First-principles data

compound; symmetry; case; theory; remark; result
amorphous Ga-Zn-O with Ga:Zn = 2:1; -; "H atom (neighbours Zn at 1.71 Å (which has 3 O), Ga at 1.84 Å (3 O); nearest O at 2.47 and 2.51 Å) at an O vacancy holding one H (charge 0; as H on metal; the missing O was bonded to 2 Ga and 2 Zn; nearest metals Ga at 1.9 Å, Zn at 2.1 Å, Ga at 2.1 Å, Zn at 3.2 Å and Ga at 3.2 Å)"; LAK on r2SCAN geometries; "a learned potential made the glass; this form is never the stable one in HSE06"; net s spin on the atom (in its PAW sphere) 0.021 electrons
O_i in a-In-Ga-Zn-O (In:Ga:Zn = 1:3:6); -; at a site where it rests at charge 0 as a peroxide ion, with O bonded to Zn at 1.97 Å, In at 2.19 Å, and O bonded to Ga at 1.86 Å, Zn at 2.13 Å, Zn at 2.23 Å; HSE06 (relaxed in HSE06); "a learned potential made the glass; not checked against measurements, and a related check on crystals missed; one site in one model; a lower form of another sort isn't counted"; "transition level below conduction band (0/-1) 0.77 eV; transition level below conduction band (-1/-2) 1.76 eV; transition level above valence band (0/-1) 1.95 eV; transition level above valence band (-1/-2) 0.96 eV"
amorphous Si3N4 functionalized with NH2 (4.3/nm²) and NH (4.3/nm²); -; etch step (*N)3SiF + HF(g) + NH3(g) → (*N)2SiF2 + *NH + NH3(g) (HF breaking the Si-N back bond, with NH3 as the proton's relay), attack on the 1.74 Å bond of the Si with pre-reaction bonds to F (1.61 Å) and N (1.74, 1.74, 1.75 Å), in a cell of 1.16 nm²; rev-vdW-DF2//r2SCAN+rVV10; "r2SCAN+rVV10 missed its lab check on barriers; a higher saddle may lie on the way; its edge-sharing tetrahedra may be unusually reactive; one patch of a glass that a learned potential made; one site of one small amorphous model; the surface is metastable, as it has a lower form"; "activation barrier (from the adsorbed state) 2.23 eV; transition-state energy (relative to the separated reactants) 0.83 eV; reverse barrier (from the adsorbed products) 2.08 eV"
zirconium tin carbide (Zr5Sn3C); P6_3/mcm; geometry optimized at the r²SCAN level; PBEsol; -; "ballistic conductance per area (across the (0001) plane) 0.507 ×10¹⁵ S/m²; ballistic conductance per area (across the (10-10) plane) 0.262 ×10¹⁵ S/m²; ballistic conductance per area (across the (11-20) plane) 0.266 ×10¹⁵ S/m²; ballistic conductance per area (across the (10-11) plane) 0.442 ×10¹⁵ S/m²"
a-InGaZnO (In:Ga:Zn = 2:2:1); -; "O atom (bonded to 1 In, 2 Ga and 1 Zn; 3.84 Å from the defect) at interstitial H (charge -1; as H on metal; nearest metals In at 1.9 Å, In at 2.0 Å, Ga at 2.8 Å, Ga at 3.0 Å and In at 3.3 Å)"; LAK on r2SCAN geometries; "such values missed their lab check; a learned potential made the glass; usually not the lowest form at this charge"; quadrupole coupling C_Q of ¹⁷O 2.99 MHz
ZrO2 (zirconium dioxide); Pca2_1; point defect Cr_{Zr}; HSE06; this method missed its lab check on levels; emission width at 300 K (electron capture at charge 0) 0.79 eV
cubic boron arsenide; F-43m; point defect Be_{B}, defect charge -1, concentration 1e20 cm⁻³, carrier-phonon scattering not included; PBEsol (partly with r2SCAN force constants) + T-matrix and Boltzmann transport; the same calculation in r2SCAN missed its lab check on dopants that give free carriers; "lattice thermal conductivity at 200 K 379 W/(m K); lattice thermal conductivity at 400 K 238 W/(m K); lattice thermal conductivity at 600 K 176 W/(m K)"
Σ77 (8-23)[11-2] symmetric tilt grain boundary in CsCl-type RuAl; -; -; PBEsol + Landauer transport; the same calculation in r2SCAN missed its lab check on pure metals' clean boundaries; "specific resistance 0.805 fΩ m²; mean electron reflection probability 51.8 %; Landauer conductance per area 0.6433 ×10¹⁵ S/m²"
Ru(EtCp)2 adsorbed on W(110), with half a layer of O in threefold hollows (2×1); -; molecular adsorbate, areal density 0.88 nm⁻²; r2SCAN+rVV10; not checked against measurements; adsorption energy (negative if bound) -1.05 eV
ruthenium silicide (Ru2Si); Pnma; point defect Si_{Ru}, Ru 4c site with nearest-neighbor Si at 2.45 Å; r2SCAN + defect scattering theory; not checked against measurements; "residual resistivity in the dilute limit (averaged over directions) 52.2 μΩ cm per at.%; residual resistivity in the dilute limit (along a) 68.8 μΩ cm per at.%; residual resistivity in the dilute limit (along b) 31.8 μΩ cm per at.%; residual resistivity in the dilute limit (along c) 55.9 μΩ cm per at.%"
gas-phase reaction Hf(vinyl)(NMe2)3 → Hf(NMe2)3 + vinyl; -; -; a collision-limit estimate on PBE0-D3(BJ); not checked against measurements; "log10 of an upper bound on the high-pressure rate constant in s⁻¹ (200 °C) -20.8; log10 of an upper bound on the high-pressure rate constant in s⁻¹ (300 °C) -13.9; log10 of an upper bound on the high-pressure rate constant in s⁻¹ (400 °C) -9.0"
amorphous In-Ga-O with In:Ga = 1:1; -; "Ga atom (neighbours O at 1.84, 1.88, 1.91 and 1.93 Å; nearest metal Ga at 2.95 Å; 2.35 Å from the defect) at an O vacancy (charge +2; the missing O was bonded to 1 In and 2 Ga; nearest metals Ga at 2.3 Å, Ga at 2.3 Å, Ga at 2.6 Å, Ga at 2.8 Å and In at 3.1 Å)"; LAK ΔSCF on r2SCAN geometries; "not checked against measurements; a learned potential made the glass; without the cell's charged background, about 0.2 eV higher per unit of positive charge"; core-level Ga 2p binding-energy shift (relative to its element's mean in the defect-free film) 0.57 eV
CCHCHCC(CHC)CHO adsorbed on the Ru(10-15) surface; -; -; RPBE//rev-vdW-DF2; the same calculation in rev-vdW-DF2 missed its lab check; formation energy (against CH4(g), H2O(g) and H2(g)) 10.87 eV
gas-phase ion-pair formation e⁻ + AlH(OSiMe3) → Al(OSiMe3)⁺ + H⁻ + e⁻; -; -; ωB97M-V//ωB97X-D3(BJ); not checked against measurements; thermochemical threshold energy at 0 K 9.16 eV
transfer of one H atom from adsorbed cyclo[CH2CH2CH2CHCH] to the surface, giving cyclo[CH2CH2CHCHCH]*, on the aluminum-terminated (110) facet of Al3Ti; -; -; optB88-vdW//rev-vdW-DF2; the same calculation in rev-vdW-DF2 missed its lab check; "activation barrier from the adsorbed reactant 1.12 eV; energy of the transition state relative to the gas-phase reactant 0.54 eV"
(101) surface of α-cristobalite SiO2 with 4.9 Q³ silanols/nm²; -; band of the O-H stretch of weakly hydrogen-bonded OH bonded to Si (2 modes per cell) at the reacting site after the step O-H* + Si(nPr)Cl3 → O-SiCl3* + C3H8, A_cell = 1.6 nm²; rev-vdW-DF2; "not checked against measurements; the product may have lower forms"; infrared intensity (per cell, field normal to the surface) 89 km/mol
an extra In atom in amorphous Ru50Ta50; -; relaxed from the largest voids, mean over sites; PBEsol on r2SCAN geometries; "not checked against measurements; a learned potential made the glass"; solution energy (against bulk In) 0.99 eV
the gas-phase dissociation Cu(acac)(CO)⁻ → Cu(acac)⁻ + CO; -; acac: acetylacetonato; ωB97M-V//ωB97X-D3(BJ); "not checked against measurements; the ion is at best metastable"; dissociation energy at 0 K 1.07 eV
InGaZnO4 (amorphous, low density, 5.24 g/cm³); -; "O atom (bonded to 1 In, 1 Ga and 2 Zn; to 2 In and 2 Zn without the defect; 2.39 Å from the defect) at an O vacancy (charge 0; the missing O was bonded to 2 Ga and 1 Zn; nearest metals Zn at 1.5 Å, Ga at 1.5 Å, Ga at 2.6 Å, In at 3.3 Å and In at 3.8 Å)"; HSE06 on r2SCAN geometries; "such values missed their lab check; a learned potential made the glass; includes a lasting rearrangement of the glass; the sign means little, as η is near 1"; quadrupole coupling C_Q of ¹⁷O 2.29 MHz
P4mm-phase BaTiO3 in bulk form; -; at -2.2% biaxial strain in its (001) plane; r2SCAN+rVV10; not checked against measurements; spontaneous polarization normal to (001) 46.3 μC/cm²
Ni(CH3NC(CH3)NCH2) adsorbed on Ni(111); -; -; rev-vdW-DF2; this method missed its lab check; formation energy (against Ni(s), CH4(g), NH3(g) and H2(g)) 4.53 eV
tetragonal (P42/nmc) ZrO2 with Gd on 6.25% of the cation sites, Sc on 6.25% of the cation sites and compensating vacancies on 3.12% of the O sites; -; stress-free, one quasi-random Zr28Gd2Sc2O62 cell; PBEsol; not checked against measurements; "shortest edge of the pseudocubic cell 5.097 Å; middle edge of the pseudocubic cell 5.113 Å; longest edge of the pseudocubic cell 5.124 Å"
gas-phase dissociative electron attachment e⁻ + BMe2(NCO) → BMe(NCO)⁻ + CH3; -; -; B2GP-PLYP-D3(BJ)//ωB97X-D3(BJ); not checked against measurements; thermochemical threshold energy at 0 K 3.80 eV
bare (111) face of copper; -; "reaction Ru(EtCp)2 → C14H17Ru* + H* (by C-H scission; Ru(EtCp)2 = bis(ethylcyclopentadienyl)ruthenium) at a full inhibitor layer of diethyl sulfide (bound by Et2S → C4H9S* + ½ H2; 2.7 per nm²), slab cell with a surface area of 1.48 nm²"; rev-vdW-DF2//r2SCAN+rVV10; "not checked against measurements; an unconfirmed saddle; the inhibitors move aside, over an unknown barrier"; "transition-state energy (relative to the separated reactants) 1.25 eV; activation barrier (from the adsorbed state) 1.84 eV; shift of the transition-state energy by the inhibitor (inhibited less uninhibited surface, each at its best site) 0.91 eV"